Calculated properties

Calculations on the gas-phase ion-pair formation e⁻ + GaMe2(OEt) → GaMe(OEt)⁺ + CH3⁻ + e⁻ with r2SCAN-D4//ωB97X-D3(BJ) (remark: not checked against measurements) yield a thermochemical threshold at 0 K of 9.55 eV. With CCSD(T)//ωB97X-D3(BJ), we obtain for gas-phase SH⁺ formation via e⁻ + La(SH)2 → La(SH) + SH⁺ + 2e⁻ (remark: not checked against measurements) a thermochemical threshold at 0 K of 14.03 eV. Calculations on gas-phase negative ion formation via e⁻ + VOF → VF + O⁻ with ωB97M-V//ωB97X-D3(BJ) (remark: not checked against measurements; unsure, as CCSD(T) disagrees) yield a thermochemical threshold at 0 K of 4.81 eV. With PBE0-D3(BJ)//ωB97X-D3(BJ), we obtain for the gas-phase dissociative ionization e⁻ + AsH2(OMe) → AsH(OMe)⁺ + H + 2 e⁻ (remark: not checked against measurements) a thermochemical threshold at 0 K of 10.88 eV. With r2SCAN-D4//ωB97X-D3(BJ), we obtain for dissociative electron attachment to gas-phase TaF2Cl3 yielding TaF2Cl2⁻ + Cl (remark: not checked against measurements) a thermochemical threshold at 0 K of 2.35 eV. Calculations on the gas-phase electron-impact dissociative ionization SiH(SH) + e⁻ → H⁺ + Si(SH) + 2e⁻ with ωB97M-V//ωB97X-D3(BJ) (remark: not checked against measurements) yield a thermochemical threshold at 0 K of 16.68 eV. With B2GP-PLYP-D3(BJ)//ωB97X-D3(BJ), we obtain for the gas-phase dissociative electron attachment e⁻ + Mo(NtBu)(NMe2)2 → Mo(NMe2)2⁻ + NtBu (remark: not checked against measurements; the double hybrid and the other functionals disagree; a ground state's spin is unsure; spin-contaminated) a thermochemical threshold at 0 K of 4.78 eV. With PBE0-D3(BJ)//ωB97X-D3(BJ), we obtain for the gas-phase ion-pair formation e⁻ + InCl2(OMe) → InCl(OMe)⁺ + Cl⁻ + e⁻ (remark: not checked against measurements) a thermochemical threshold at 0 K of 7.90 eV. With B2GP-PLYP-D3(BJ)//ωB97X-D3(BJ), we obtain for the gas-phase dissociative electron attachment e⁻ + 4-MeC6H4NH2 → C6H6N⁻ (SMILES Nc1cc[c]cc1) + CH3 (parent molecule: 4-methylaniline) (remark: not checked against measurements) a thermochemical threshold at 0 K of 3.43 eV. Calculations on the gas-phase dissociative ionization e⁻ + InCl2(NEt2) → InCl(NEt2)⁺ + Cl + 2 e⁻ with r2SCAN-D4//ωB97X-D3(BJ) (remark: not checked against measurements) yield a thermochemical threshold at 0 K of 10.55 eV. Calculations on the gas-phase electron-impact dissociative ionization RuFCl + e⁻ → Cl⁺ + RuF + 2e⁻ with ωB97M-V//ωB97X-D3(BJ) (remark: not checked against measurements) yield a thermochemical threshold at 0 K of 17.10 eV. Calculations on gas-phase negative ion formation via e⁻ + SiH3F → SiH3 + F⁻ with B2GP-PLYP-D3(BJ)//ωB97X-D3(BJ) (remark: not checked against measurements) yield a thermochemical threshold at 0 K of 3.04 eV. Calculations on dissociative electron attachment to gas-phase SnCl3(NC4H8) forming NC4H8⁻ and SnCl3 (ligand: pyrrolidino) with r2SCAN-D4//ωB97X-D3(BJ) (remark: not checked against measurements) yield a thermochemical threshold at 0 K of 1.70 eV. Calculations on the gas-phase dissociative electron attachment e⁻ + TiCpF → TiF⁻ + Cp with PBE0-D3(BJ)//ωB97X-D3(BJ) (remark: not checked against measurements) yield a thermochemical threshold at 0 K of 3.53 eV. Calculations on the gas-phase ion-pair formation e⁻ + AlMe3(CO) → AlMe3⁻ + CO⁺ + e⁻ with PBE0-D3(BJ)//ωB97X-D3(BJ) (remark: not checked against measurements) yield a thermochemical threshold at 0 K of 14.32 eV. Calculations on gas-phase OH⁺ formation via e⁻ + ScO(OH) → ScO + OH⁺ + 2e⁻ with B2GP-PLYP-D3(BJ)//ωB97X-D3(BJ) (remark: not checked against measurements) yield a thermochemical threshold at 0 K of 17.60 eV.